First-principles data

[DFT (LDA)] L12 Pt3In (Pm-3m, #221), +3.6% uniaxial strain along [001] (remark: without LO-TO splitting): maximum zone-center phonon frequency (no LO-TO splitting) = 190 cm^-1
[hybrid DFT (HSE06)] MgIn2TiO6 (R3) (remark: without LO-TO splitting): maximum zone-center phonon frequency (no LO-TO splitting) = 690 cm^-1